First-principles data

| compound | space group | case | method | remark | result |
|---|---|---|---|---|---|
| CsMgAgTe₂ | Cmme | - | r2SCAN+D3(BJ) | - | volume 35.4 Å³/atom |
| Rh2CdHg3 | Cmmm | +1.5% uniaxial strain along [010] | DFT-HSE06 | - | calculated band gap 0.00 eV |
| ScAlTa₂O₈ | P2/m | - | r2SCAN+rVV10 | - | calculated band gap 2.79 eV |
| La₂Pd₂Si | Immm | - | r2SCAN+SOC | - | formation energy -0.88 eV/atom |
| Ti₂SiN | P6₃/mmc | - | DFT-PBEsol | without LO-TO splitting | highest zone-center phonon 605 cm-1 |
| SrS₃ (strontium trisulfide) | Pc | - | DFT-PBEsol | - | transverse speed of sound in a polycrystal 2.044 km/s; elastic Debye temperature 236.9 K |
| SrPbS₂O₈ | P3̄m1 | keeping the SrCaS₂O₈ lattice | DFT-HSE06 | without LO-TO splitting | highest zone-center phonon 1243 cm-1 |
| TiWVC₃ | P3m1 | - | DFT-r2SCAN | without LO-TO splitting | highest zone-center phonon 683 cm-1 |